Simulation summary

Compound & Symmetry & System & Theory & Remark & Activation energy for net-transport (non-tracer) diffusion of V along the c axis at 300 °C [eV] & log10 of the mass-transport (non-tracer) diffusion coefficient of V along the c axis in cm²/s at 100 °C & log10 of the mass-transport (non-tracer) diffusion coefficient of V along the c axis in cm²/s at 300 °C & log10 of the mass-transport (non-tracer) diffusion coefficient of V along the c axis in cm²/s at 400 °C & pre-exponential factor of the net-transport (non-tracer) diffusion coefficient of V along the c axis [cm²/s] & Activation volume ΔV* of the net-transport diffusion coefficient of V along c (not the tracer coefficient) [atomic volumes] \\
\hline
vanadium trialuminide & No. 139 & Al-rich by 0.2 at.%, D0_22 phase & r2SCAN + transition-state theory with r2SCAN vibrations & this method missed its lab check on diffusion in compounds; a lower path may exist; uses lower magnetic states in which it wasn't relaxed & 4.87 & -65.5 & -42.5 & -36.1 & 2 & 1.44 \\